Computed values

Within r2SCAN, tetragonal Ca₄Mn₃RuSi₄ (space group #115) is found to have a states at the Fermi level of 0.27 per eV per atom.

alpha-zirconium diantimonide was studied in r2SCAN, where its states at the Fermi level equals 0.17 per eV per atom.

Within r2SCAN, tetragonal La₂Rh₃Sb₄Zn (space group #115) is found to have a states at the Fermi level of 0.44 per eV per atom.

Within r2SCAN, Mg4Pd5Sn4 (space group R3m) is found to have a states at the Fermi level of 0.40 per eV per atom.

Within r2SCAN, HfFe4Sb (space group F-43m) is found to have a states at the Fermi level of 0.21 per eV per atom.

Within r2SCAN, monoclinic Cr₂MgPd₈ (space group #12) is found to have a states at the Fermi level of 0.78 per eV per atom.

Within r2SCAN, Mg4MnB10 (space group P6/mmm) is found to have a states at the Fermi level of 0.25 per eV per atom.

orthorhombic LaSb₃Sn (space group #57) was studied in r²SCAN+rVV10, where its states at the Fermi level equals 0.38 per eV per atom.

Within r2SCAN, Mg6AuGa2 (space group Immm) is found to have a states at the Fermi level of 0.41 per eV per atom.

Within r2SCAN, orthorhombic CaMg₂Zn₆ (space group #71) is found to have a states at the Fermi level of 0.33 per eV per atom.

Within r2SCAN, orthorhombic LaPdZn₄ (space group #51) is found to have a states at the Fermi level of 0.53 per eV per atom.

rhombohedral Ag₄CuS₂ (space group #166) was studied in r2SCAN, where its states at the Fermi level equals 0.37 per eV per atom.

orthorhombic CoTaV (space group #38) was studied in r2SCAN, where its states at the Fermi level equals 0.87 per eV per atom.

Within r2SCAN, orthorhombic Cu₄Y₃Zn₄ (space group #71) is found to have a states at the Fermi level of 0.61 per eV per atom.

orthorhombic Ga₅MgNi₂ (space group #71) was studied in r2SCAN, where its states at the Fermi level equals 0.34 per eV per atom.

Ni2CoAl (space group I4/mmm) was studied in r2SCAN, where its states at the Fermi level equals 0.40 per eV per atom.

Within r2SCAN, tetragonal HfNbOSc₂ (space group #123) is found to have a states at the Fermi level of 0.62 per eV per atom.

TiPd6Cu2 (space group C2/m) was studied in r2SCAN, where its states at the Fermi level equals 0.37 per eV per atom.

rhombohedral Cu₆Pd₁₂Sb (space group #148) was studied in r2SCAN, where its states at the Fermi level equals 0.59 per eV per atom.

tetragonal In₃PtSc₄ (space group #123) was studied in r2SCAN, where its states at the Fermi level equals 0.65 per eV per atom.

orthorhombic CCr₃ (space group #63) was studied in r2SCAN, where its states at the Fermi level equals 0.74 per eV per atom.

monoclinic As₄HfNi₄TiZr (space group #6) was studied in r2SCAN, where its states at the Fermi level equals 0.17 per eV per atom.

trigonal As₃La₂Y (space group #164) was studied in r²SCAN+rVV10, where its states at the Fermi level equals 0.048 per eV per atom.

Y3Ir4Sn4 (space group Immm) was studied in r2SCAN, where its states at the Fermi level equals 0.52 per eV per atom.